formula, space group, system, functional, remark, result
amorphous SiO2 surface with OH at an areal density of 4.1 nm⁻², -, "N atom (bonded to 3 C; one of 2 alike) of intact adsorbed 1,3-dimethylimidazol-2-ylidene, adsorbed at a surface density of 0.69 × 10¹⁴ per cm²", r2SCAN ΔSCF on r2SCAN+rVV10 geometries, "not checked against measurements; one small patch, and a learned potential made the glass; the surface is metastable, as it has a lower form; at best metastable, as a reacted form is lower", core-level N 1s binding-energy shift (relative to N bonded to 3 C in gaseous IMe) 1.40 eV; initial-state part of the N 1s shift (relative to N bonded to 3 C in gaseous IMe) 2.16 eV; final-state (screening) part of the N 1s shift (relative to N bonded to 3 C in gaseous IMe) -0.76 eV
beta-Si3N4, P63/m, "interstitial C, charge -2, on the N site with 3 Si at 1.73 to 1.74 Å, atom: N with 1 C at 1.50 Å and 3 Si at 1.76 to 2.05 Å, part of the defect", r2SCAN ΔSCF, such values missed their lab check, core-level N 1s binding-energy shift (relative to the mean over N's sites in the perfect crystal) -2.34 eV; initial-state part of the N 1s shift (relative to the mean over N's sites in the perfect crystal) -2.00 eV; final-state (screening) part of the N 1s shift (relative to the mean over N's sites in the perfect crystal) -0.34 eV